formula & space group & case & theory & remark & result \\
\hline
beta-MoB & Cmcm & averaged over orientations, single crystal with fully diffuse surfaces & RPBE + a Boltzmann size-effect model & not checked against measurements; its bulk resistivity comes from a calculation that missed its lab check & ρ$_{film}$ (5 nm, 295 K) 22.0 micro-ohm cm; ρ$_{film}$ (10 nm, 295 K) 18.1 micro-ohm cm; ρ$_{film}$ (20 nm, 295 K) 16.1 micro-ohm cm; ρ$_{film}$ (50 nm, 295 K) 15.0 micro-ohm cm \\
Al$_{2}$RhLi & Fm$\bar{3}$m & (111) top surface, current in that plane and perpendicular to [10-1], single crystal with fully diffuse surfaces & r²SCAN + a Boltzmann size-effect model & not checked against measurements; its bulk resistivity comes from a calculation that missed its lab check & ρ$_{film}$ (5 nm, 295 K) 17.0 micro-ohm cm; ρ$_{film}$ (10 nm, 295 K) 12.7 micro-ohm cm; ρ$_{film}$ (20 nm, 295 K) 10.5 micro-ohm cm \\
V3PN & Cmcm & (111) top surface, current in that plane and perpendicular to [1-10], single crystal with fully diffuse surfaces & r²SCAN + a Boltzmann size-effect model & not checked against measurements; its bulk resistivity comes from a calculation that missed its lab check; the mean free path is too short for Boltzmann transport to be reliable & ρ$_{film}$ (5 nm, 295 K) 62.7 micro-ohm cm; ρ$_{film}$ (10 nm, 295 K) 57.6 micro-ohm cm; ρ$_{film}$ (20 nm, 295 K) 55.2 micro-ohm cm \\
γ′-AlCu$_{3}$ & - & averaged over orientations, single crystal with fully diffuse surfaces, with the a axis shorter than b & PBEsol + a Boltzmann size-effect model & not checked against measurements; its bulk resistivity comes from a calculation that missed its lab check & ρ$_{film}$ (5 nm, 295 K) 11.7 micro-ohm cm; ρ$_{film}$ (10 nm, 295 K) 8.39 micro-ohm cm; ρ$_{film}$ (20 nm, 295 K) 6.52 micro-ohm cm; ρ$_{film}$ (50 nm, 295 K) 5.32 micro-ohm cm \\
PbHf$_{2}$C & P6$_{3}$/mmc & (10-11) top surface, current in that plane and perpendicular to [-12-10], single crystal with fully diffuse surfaces & r²SCAN + a Boltzmann size-effect model & not checked against measurements; its bulk resistivity comes from a calculation that missed its lab check & ρ$_{film}$ (5 nm, 295 K) 90.6 micro-ohm cm; ρ$_{film}$ (10 nm, 295 K) 71.0 micro-ohm cm; ρ$_{film}$ (20 nm, 295 K) 60.6 micro-ohm cm \\
CuPt$_{7}$ & Fm$\bar{3}$m & (001) top surface, current in that plane and perpendicular to [110], single crystal with fully diffuse surfaces & r²SCAN + a Boltzmann size-effect model & not checked against measurements; its bulk resistivity comes from a calculation that missed its lab check & ρ$_{film}$ (5 nm, 295 K) 15.2 micro-ohm cm; ρ$_{film}$ (10 nm, 295 K) 12.7 micro-ohm cm; ρ$_{film}$ (20 nm, 295 K) 11.2 micro-ohm cm \\
ZrP & Fm-3m & averaged over orientations, single crystal with fully diffuse surfaces & r²SCAN with spin–orbit coupling + a Boltzmann size-effect model & not checked against measurements; its bulk resistivity comes from a calculation that missed its lab check & ρ$_{film}$ (5 nm, 295 K) 37.3 micro-ohm cm; ρ$_{film}$ (10 nm, 295 K) 32.3 micro-ohm cm; ρ$_{film}$ (20 nm, 295 K) 29.9 micro-ohm cm; ρ$_{film}$ (50 nm, 295 K) 28.6 micro-ohm cm \\
B2 ZnRh & - & averaged over orientations, single crystal with fully diffuse surfaces & RPBE + a Boltzmann size-effect model & not checked against measurements; its bulk resistivity comes from a calculation that missed its lab check & ρ$_{film}$ (5 nm, 295 K) 12.7 micro-ohm cm; ρ$_{film}$ (10 nm, 295 K) 9.31 micro-ohm cm; ρ$_{film}$ (20 nm, 295 K) 7.46 micro-ohm cm; ρ$_{film}$ (50 nm, 295 K) 6.31 micro-ohm cm \\
Ta2Si & I4/mcm & (001) top surface, current along [100], single crystal with fully diffuse surfaces & r²SCAN + a Boltzmann size-effect model & not checked against measurements; its bulk resistivity comes from a calculation that missed its lab check & ρ$_{film}$ (5 nm, 295 K) 64.5 micro-ohm cm; ρ$_{film}$ (10 nm, 295 K) 53.3 micro-ohm cm; ρ$_{film}$ (20 nm, 295 K) 47.8 micro-ohm cm \\
Cu3Au-type Ir$_{3}$V & - & (110) top surface, current along [001], single crystal with fully diffuse surfaces & r²SCAN + a Boltzmann size-effect model & not checked against measurements; its bulk resistivity comes from a calculation that missed its lab check & ρ$_{film}$ (5 nm, 295 K) 20.6 micro-ohm cm; ρ$_{film}$ (10 nm, 295 K) 16.0 micro-ohm cm; ρ$_{film}$ (20 nm, 295 K) 13.4 micro-ohm cm \\
ZrGa2-type TiAl$_{2}$ & - & averaged over orientations, single crystal with fully diffuse surfaces, with the a axis shorter than b & PBEsol + a Boltzmann size-effect model & not checked against measurements; its bulk resistivity comes from a calculation that missed its lab check & ρ$_{film}$ (5 nm, 295 K) 37.5 micro-ohm cm; ρ$_{film}$ (10 nm, 295 K) 28.4 micro-ohm cm; ρ$_{film}$ (20 nm, 295 K) 23.5 micro-ohm cm; ρ$_{film}$ (50 nm, 295 K) 20.5 micro-ohm cm \\
hexagonal close-packed Ti & - & (11-20) top surface, current in that plane and perpendicular to [0001], single crystal with fully diffuse surfaces & PBEsol + a Boltzmann size-effect model & the lattice has imaginary phonons at 295 K in one or more functionals & ρ$_{film}$ (5 nm, 295 K) 61.9 micro-ohm cm; ρ$_{film}$ (10 nm, 295 K) 54.9 micro-ohm cm; ρ$_{film}$ (20 nm, 295 K) 51.7 micro-ohm cm \\
C49 ZrSi$_{2}$ & - & averaged over orientations, single crystal with fully diffuse surfaces & RPBE + a Boltzmann size-effect model & not checked against measurements; its bulk resistivity comes from a calculation that missed its lab check & ρ$_{film}$ (5 nm, 295 K) 48.9 micro-ohm cm; ρ$_{film}$ (10 nm, 295 K) 36.0 micro-ohm cm; ρ$_{film}$ (20 nm, 295 K) 28.9 micro-ohm cm; ρ$_{film}$ (50 nm, 295 K) 24.6 micro-ohm cm \\
C15 Al2Ca & Fd-3m & (001) top surface, current along [110], single crystal with fully diffuse surfaces & r²SCAN + a Boltzmann size-effect model & not checked against measurements; its bulk resistivity comes from a calculation that missed its lab check & ρ$_{film}$ (5 nm, 295 K) 20.2 micro-ohm cm; ρ$_{film}$ (10 nm, 295 K) 15.6 micro-ohm cm; ρ$_{film}$ (20 nm, 295 K) 12.8 micro-ohm cm \\
CaCo2Si2 & I4/mmm & averaged over orientations, single crystal with fully diffuse surfaces & r²SCAN + a Boltzmann size-effect model & not checked against measurements; its bulk resistivity comes from a calculation that missed its lab check & ρ$_{film}$ (5 nm, 295 K) 27.6 micro-ohm cm; ρ$_{film}$ (10 nm, 295 K) 20.2 micro-ohm cm; ρ$_{film}$ (20 nm, 295 K) 16.1 micro-ohm cm; ρ$_{film}$ (50 nm, 295 K) 13.5 micro-ohm cm \\
Ru$_{2}$YSi$_{2}$ & I4/mmm & (101) top surface, current in that plane and perpendicular to [010], single crystal with fully diffuse surfaces & r²SCAN + a Boltzmann size-effect model & not checked against measurements; its bulk resistivity comes from a calculation that missed its lab check & ρ$_{film}$ (5 nm, 295 K) 21.6 micro-ohm cm; ρ$_{film}$ (10 nm, 295 K) 16.9 micro-ohm cm; ρ$_{film}$ (20 nm, 295 K) 14.5 micro-ohm cm \\